DFT results

With r2SCAN, we obtain for LiNa<sub>3</sub>H<sub>4</sub>Se<sub>4</sub> (space group No. 1) a mean nearest-neighbour (NN) distance of sodium for a coordination number of 12 of 3.293 Å.